{"compound": "CoFe", "space_group": "Pm-3m", "system": "(110) surface, 4.0 Å film", "method": "TM", "work function [eV]": 4.86}
{"compound": "Pt3 V2 Zn1 (110) surface", "space_group": "#123", "system": "3.8 Å thick film", "method": "r²SCAN", "work function [eV]": 4.85}